Simulation summary

an O dangling bond (backed by two Al) near the interface of amorphous Al2O3 on monolayer MoS2 (1.6 Å into the amorphous Al2O3 from interface 1, total charge 0, reaction: O-H + H′2 → O-H′ + HH′) was studied in RPBE (remark: one path at one site in one model; an end point may not be fully relaxed; not checked against measurements), where its final-state energy minus the summed energies of the separate neutral passivated site and gas-phase H$_2$ molecule equals 0.23 eV.
a Ge dangling bond (backed by two Si and one Ge) near the interface of SiO2 on relaxed Si0.25Ge0.75(001) (0.9 Å into the Si0.25Ge0.75 from interface 1, total charge 0, reaction: Ge-H + H′2 → Ge-H′ + HH′) was studied in r2SCAN+rVV10 (remark: one path at one site in one model; the products have a lower arrangement; the same calculation in HSE06 missed its lab check), where its final-state energy minus the summed energies of the separate neutral passivated site and gas-phase H$_2$ molecule equals 0.62 eV.